Calculated properties

| formula | space group | system | method | free-carrier plasma energy [eV] |
|---|---|---|---|---|
| Tl2Ta3S6 | R32 | - | r2SCAN+rVV10, from the optical spectrum | 2.16 |
| Mg6PdPt | P4/mmm | - | r2SCAN, from the optical spectrum | 7.14 |
| YCBr | C2/m | - | r2SCAN+rVV10, from the optical spectrum | 3.76 |
| NaLiPd2 | P-6m2 | wavelength: 633, thickness: 10 | r2SCAN, from the optical spectrum | 6.03 |
| HfTiNCl2 | P3m1 | - | r2SCAN+rVV10, from the optical spectrum | 3.78 |
| Zr2CBr2 MXene | - | - | r2SCAN, from the optical spectrum | 2.24 |
| YAl2Ge2 | P-3m1 | - | r2SCAN, from the optical spectrum | 4.78 |
| PdPtIn2 | Fm-3m | wavelength: 800, thickness: 10 | PBEsol, from the optical spectrum | 7.63 |